Simulation summary

FeIrNi$_2$ in No. 164 (lattice fixed to that of FeCoNi$_2$) was studied in GGA-PBE, where its Drude plasma energy (along c) equals 3.676 eV, its resistivity times mean free path, ρλ (mean over directions) equals 6.056 10⁻¹⁶ Ω m², its resistivity times mean free path, ρλ (in the basal plane) equals 4.977 10⁻¹⁶ Ω m² and its resistivity times mean free path, ρλ (along c) equals 10.69 10⁻¹⁶ Ω m².
CoCuNi in No. 156 was studied in GGA-PBEsol, where its Drude plasma energy (along c) equals 6.052 eV, its resistivity times mean free path, ρλ (mean over directions) equals 6.140 10⁻¹⁶ Ω m², its resistivity times mean free path, ρλ (in the basal plane) equals 5.649 10⁻¹⁶ Ω m² and its resistivity times mean free path, ρλ (along c) equals 7.434 10⁻¹⁶ Ω m².
CuIr in No. 123 (lattice fixed to that of AlCu) was studied in GGA-PBE, where its Drude plasma energy (along c) equals 6.152 eV, its resistivity times mean free path, ρλ (mean over directions) equals 4.851 10⁻¹⁶ Ω m², its resistivity times mean free path, ρλ (in the basal plane) equals 4.504 10⁻¹⁶ Ω m² and its resistivity times mean free path, ρλ (along c) equals 5.732 10⁻¹⁶ Ω m².
CoPtMnNi in P4mm was studied in GGA-PBE, where its Drude plasma energy (along c) equals 4.391 eV, its resistivity times mean free path, ρλ (mean over directions) equals 7.116 10⁻¹⁶ Ω m², its resistivity times mean free path, ρλ (in the basal plane) equals 6.789 10⁻¹⁶ Ω m² and its resistivity times mean free path, ρλ (along c) equals 7.874 10⁻¹⁶ Ω m².